Q: What does MACE-MPA-0 (machine-learned potential) give for MgPdGa in Pnma (remark: doubtful: it relaxed to a cell whose proportions differ from the given one's by over 8%)?
A: The B0 is 74 GPa.

Task: estimate the r2SCAN+rVV10 result for TiMoSeTe3 in P-1, triclinic.
Answer: unit-cell parameter a 3.559 Å, length of lattice vector b 6.250 Å and unit-cell edge length c 13.53 Å

Q: What does r2SCAN0 give for Bi substituting for V (site 1 of 3) in V5S8 in C2/m (1 in 10)?
A: The computed largest Eg near the Fermi energy is 0.516 eV, the computed HOMO-LUMO energy gap ΔEHL is 0.516 eV, the total spin magnetic moment of the cell is 16 μB and the largest on-site spin moment is 1.984 μB.

Q: What does r2SCAN+D3(BJ) give for γ-InSe in R3m, rhombohedral?
A: The computed electronic band gap is 0.8 eV.
Experimentally, InSe (R3m) has a band gap of 1.32 eV (rhombohedral, indirect).

Task: estimate the r²SCAN result for an aluminum-on-gallium substitution in Ti3Cu2Ga in P4/mmm, tetragonal (on 1 of 4 sublattice sites).
Answer: unit-cell parameter a 2.794 Å, unit-cell edge length c 11.18 Å, mean distance between the dopant and its 12 nearest neighbours 2.787 Å and relative change in mean atomic volume 0.264 %

Task: estimate the r²SCAN result for a neutral vacancy on the aluminum sublattice (site 1 of 7) in Co3Ni4Al7 in Pm, monoclinic (28 atoms per supercell).
Answer: average displacement of first-nearest-neighbor atoms away from the defect site -0.026 Å and largest host-atom relaxation distance 0.059 Å

Q: What does HSE give for a (100)-cut slab of Pd4Au5 (around 8 Å thick, {110} surface in the parent cubic setting) (remark: doubtful)?
A: The E_vac − EF is 5.0 eV.

Q: What does vdW-DF-C09 give for the neutral selenium self-interstitial in AgCuIn2Se2Te2 in C2, monoclinic (32-atom cell, μi = μi(pure element)) (remark: doubtful: it includes the strain energy of another functional's geometry)?
A: The defect formation energy is 1.1 eV.